First-principles data

orthorhombic Na₂S₅ (110)/orthorhombic Ca₂SnO₄ (010) junction by r²SCAN+rVV10 with HSE06 band edges -> band offset VBM(Na₂S₅) − VBM(Ca₂SnO₄) 1.14 eV, band offset CBM(Na₂S₅) − CBM(Ca₂SnO₄) -0.55 eV
fcc Au (100) on anti-Ruddlesden-Popper Ca₄P₂O (001) by r²SCAN+rVV10 -> shortest interatomic distance across the interface 2.55 Å, interface dipole Δ 2.41 eV
monoclinic TaSb₂ (20-1) on rhombohedral LaAlO₃ (10-14) by r²SCAN+rVV10 (remark: this method failed a lab check: work of separation) -> work of separation 0.54 J/m²
CuAu(101) on Nb2O5(100) (B-type pentoxide structure) by r²SCAN+rVV10 with HSE06 band edges -> φ_Bn 0.36 eV
Mo2C on ZnSe(110) by r2SCAN meta-GGA -> specific interfacial energy 1.90 J/m²
SiC (110) (F-43m) on monoclinic PbTi₃O₇ (100) by r²SCAN+rVV10 -> work of separation 0.91 J/m², shortest interatomic distance across the interface 1.72 Å, interface dipole Δ 1.69 eV
ZrS₃/SnS vdW heterojunction by r²SCAN+rVV10 -> binding energy per unit area 16.94 meV/Å², interlayer distance 3.389 Å, interface dipole Δ 0.085 eV
largely disordered Zr₃Cd/Al₂O₃ interface, interfacial oxygen 7 nm⁻² by r2SCAN meta-GGA (remark: a learned potential made the glass; this method failed its lab check) -> effective metal work function 3.544 eV
Pd(111) on Hf-ended SrHfO3(010) (orthorhombic perovskite structure) by r²SCAN+rVV10 -> interfacial distance 2.13 Å
tetragonal Ga₂AsP (100) [zincblende (110)]/β-ThCl₄ (100) junction by r²SCAN+rVV10 with HSE06 band edges -> band offset VBM(Ga₂AsP) − VBM(ThCl₄) 3.01 eV, band offset CBM(Ga₂AsP) − CBM(ThCl₄) -0.30 eV
Al₀.₆Zr₀.₄O₁.₇ on a 4H-SiC substrate by r2SCAN meta-GGA (remark: a learned potential made the glass) -> density of the dielectric 4.009 g/cc, optical permittivity of the dielectric 3.429
NbN on α-Ga2O3(0001) by r²SCAN with HSE06 band edges (remark: this method failed its lab check) -> φ_Bn 0.43 eV, φ_Bp 4.19 eV